Computed values

DFT (r2SCAN) run on surface vacancy on hcp Ru(10-11), ideal cut, lowest-energy termination (remark: not checked against measurements; may include the magnetism of the slab's underside; uses lower magnetic states in which it wasn't relaxed) finished: energy of formation relative to the bulk = 1.25 eV
optB88-vdW//rev-vdW-DF2 run on cyclo[C(CH2CH3)(O)CHCHCHCH] adsorbed on Ir(111) (remark: the same calculation in rev-vdW-DF2 missed its lab check) finished: formation energy taking CH4(g), H2O(g) and H2(g) as reference states = 5.55 eV
rev-vdW-DF2 run on BH2 adsorbed on Mo(321) (remark: this method missed its lab check) finished: formation energy referenced to gas-phase BH3 and H2 = -2.75 eV
DFT (r2SCAN) run on O-site N dopant in a-InGaZnO4, at an O site originally bonded to Ga at 1.86 Å, Zn at 1.97 Å, In at 2.21 Å, Fermi level at the conduction band minimum, against ½N2 and ½O2 (remark: a learned potential made the glass; not checked against measurements, and a related check on crystals missed; one site in one model) finished: defect formation energy, q = +1 = 5.09 eV, defect formation energy, q = -1 = 4.01 eV
optB88-vdW//rev-vdW-DF2 run on AlCl2 adsorbed on Rh(211) (remark: the same calculation in rev-vdW-DF2 missed its lab check; some starts fell apart, so it may be short-lived) finished: reaction energy of formation from solid aluminum, gaseous HCl and gaseous H2 = -4.98 eV
RPBE//rev-vdW-DF2 run on cyclo[CCHCHCHCH] adsorbed on Al-terminated γ-TiAl(110) (remark: the same calculation in rev-vdW-DF2 missed its lab check) finished: formation energy referenced to gas-phase CH4 and H2 = 7.45 eV
rev-vdW-DF2 run on [CH3][N]1[Si]2[N]([CH3])[C]12[CH3] adsorbed on Co(0001) (remark: this method missed its lab check) finished: formation energy ΔEf with respect to gaseous CH4, NH3, SiH4 and H2 = 2.26 eV
DFT (r2SCAN) run on self-trapped holes (a peroxide at charge +2) in amorphous In-Ga-Zn oxide (In:Ga:Zn = 10:1:1), on atoms within a few Å of an O site at the top of the valence band, originally bonded to Zn at 1.91 Å, In at 2.09 Å, In at 2.11 Å, Fermi level at the conduction band minimum, against the perfect film (remark: a learned potential made the glass; not checked against measurements, and a related check on crystals missed; one site in one model; the holes would rather be in the valence band) finished: defect formation energy, q = +2 = 2.06 eV
rev-vdW-DF2 run on SiF3 adsorption on Ru/Si-terminated CsCl-type RuSi(110) (remark: this method missed its lab check) finished: formation energy taking HF(g), SiH4(g) and H2(g) as reference states = -4.84 eV
RPBE//rev-vdW-DF2 run on Hf(NH2)I adsorbed on Hf/N-terminated HfN(100) (remark: the same calculation in rev-vdW-DF2 missed its lab check; the program warned about an electronic state) finished: formation energy relative to Hf(s), HI(g), NH3(g) and H2(g) = -2.36 eV
optB88-vdW//rev-vdW-DF2 run on AlI2 adsorbed on Al-terminated Al3Ta(110) (remark: the same calculation in rev-vdW-DF2 missed its lab check) finished: reaction energy of formation from solid aluminum, gaseous HI and gaseous H2 = -3.48 eV
HSE06 (relaxed in HSE06) run on interstitial H in amorphous In-Ga-Zn oxide (In:Ga:Zn = 1:2:1), mean over sites, Fermi level at the conduction band minimum, against ½H2 (remark: a learned potential made the glass; not checked against measurements) finished: defect formation energy, q = +1 = -0.44 eV, energy of formation at charge -1, taking only the hydride form for charge -1 = 0.80 eV
HISS run on substitutional nitrogen impurity (N_O) in amorphous In-Ga-Zn-O of composition In:Ga:Zn = 2:2:1, at an O site originally bonded to In at 2.04 Å, In at 2.06 Å, In at 2.07 Å, Fermi level at the conduction band minimum, against ½N2 and ½O2 (remark: a learned potential made the glass; not checked against measurements, and a related check on crystals missed; a single hole may be bound too weakly; one site in one model) finished: defect formation energy, q = 0 = 4.96 eV
rev-vdW-DF2 run on W(CH3C(CH2)(CH3)N)((CH3)3CN) adsorbed on W(110) (remark: this method missed its lab check; a ligand is bound by another atom than usual) finished: formation energy relative to W(s), CH4(g), NH3(g) and H2(g) = 3.12 eV
DD-PBE0 run on (H2)_i in amorphous In–Ga–Zn–O (In:Ga:Zn = 1:3:2), mean over sites beside voids, Fermi level at the conduction band minimum, against H2 gas (remark: a learned potential made the glass; not checked against measurements) finished: formation energy of intact H2 in charge state 0 = 0.22 eV
rev-vdW-DF2 run on CH3CH2CH2C adsorbed on the (131) surface of C54-phase TiSi2 with mixed Si/Ti termination (lattice parameters a < b < c) (remark: this method missed its lab check) finished: formation energy referenced to gas-phase CH4 and H2 = 2.26 eV
rev-vdW-DF2 run on CH3CH2C(O)CHCHCHCH adsorbed on Ni(111) (remark: this method missed its lab check) finished: formation energy taking CH4(g), H2O(g) and H2(g) as reference states = 5.90 eV
HISS run on O vacancy close to the interface of polar 4H-SiC surfaces with nitrided SiO2, 2.3 Å into the amorphous SiO2 from interface 2, the C face, (000-1), of 4H-SiC against nitrided SiO2, at a site bonded to 2 Si, Fermi level at the VBM of 4H-SiC, against O2 molecules (remark: one site in one model; not checked against measurements) finished: formation energy (q = +1) = 4.96 eV, formation energy (q = 0) = 6.06 eV
RPBE//rev-vdW-DF2 run on SiCl3 adsorbed on Si-terminated tetragonal MoSi2(112) precovered with 3.2 CH per nm², 1.24 nm² cell (remark: the same calculation in rev-vdW-DF2 missed its lab check on clean surfaces) finished: formation energy taking HCl(g), SiH4(g) and H2(g) as reference states = -2.76 eV
optB88-vdW//rev-vdW-DF2 run on CCCCC on the Si-terminated (110) surface of Mo3Si (remark: the same calculation in rev-vdW-DF2 missed its lab check) finished: formation energy referenced to gas-phase CH4 and H2 = 8.48 eV
r2SCAN+rVV10//rev-vdW-DF2 run on PH adsorbed on Si-terminated IrSi(011) (axes b < a < c) (remark: the same calculation in rev-vdW-DF2 missed its lab check) finished: formation energy referenced to gas-phase PH3 and H2 = -1.37 eV
r2SCAN+rVV10//rev-vdW-DF2 run on NH2N adsorbed on Mo/N-terminated β-Mo2N(001) (remark: the same calculation in rev-vdW-DF2 missed its lab check) finished: formation energy referenced to gas-phase NH3 and H2 = 0.41 eV
RPBE//rev-vdW-DF2 run on NH adsorbed on Si-terminated ZrSi2(021) (axes c < a < b) (remark: the same calculation in rev-vdW-DF2 missed its lab check) finished: formation energy referenced to gas-phase NH3 and H2 = -0.49 eV
rev-vdW-DF2 run on CHCHNH* on NiSi(010) (Ni/Si termination, cell with b < a < c) (remark: this method missed its lab check) finished: formation energy taking CH4(g), NH3(g) and H2(g) as reference states = 1.41 eV
DFT (r2SCAN) run on V_O near the SiO2/Si(111) interface, 1.0 Å into the amorphous SiO2 from interface 2, at a site bonded to 2 Si, Fermi level at the VBM of Si, against O2 molecules (remark: one site in one model; not converged with the cell's size; not checked against measurements) finished: formation energy (q = +2) = 7.64 eV
DFT (r2SCAN) run on interstitial H near the interface of amorphous ZrO2 on amorphous SiO2, 4.6 Å into the amorphous ZrO2 from interface 1, bonded to 1 O at charge +1, bonded to 3 Zr at charge -1, Fermi level at the VBM of amorphous ZrO2, against H2 molecules (remark: one site in one model; the H stays a proton, with its electrons on the stack's own atoms; not checked against measurements) finished: formation energy (q = 0) = 2.30 eV
hybrid DFT (HSE06) run on Cl interstitial in amorphous In-Ga-Zn-O (In:Ga:Zn = 2:1:1), at a site where it rests at charge -1 as a chloride ion, with Cl bonded to In at 2.42 Å, Ga at 2.61 Å, Fermi level at the conduction band minimum, against ½Cl2 (remark: a learned potential made the glass; not checked against measurements; one site in one model) finished: defect formation energy, q = -1 = -0.81 eV
DFT (r2SCAN) run on V_O defect in the interface region of a-SiO2 on a-InGaZnO4, interface model 2, 6.4 Å into the amorphous InGaZnO4 from interface 2, at a site bonded to 2 Ga + 1 In + 1 Zn, Fermi level at the VBM of amorphous InGaZnO4, against O2 molecules (remark: one site in one model; not checked against measurements) finished: formation energy (q = 0) = 4.52 eV
r2SCAN+rVV10//rev-vdW-DF2 run on CH2 on the Si-terminated (10-12) surface of NbSi2 (remark: the same calculation in rev-vdW-DF2 missed its lab check) finished: formation energy referenced to gas-phase CH4 and H2 = 0.43 eV
r2SCAN+rVV10//rev-vdW-DF2 run on Ta(CH3O)2(NH3) adsorbed on N-terminated ε-TaN(10-11) (remark: the same calculation in rev-vdW-DF2 missed its lab check) finished: energy of formation from Ta(s), CH4(g), H2O(g), NH3(g) and H2(g) = -2.39 eV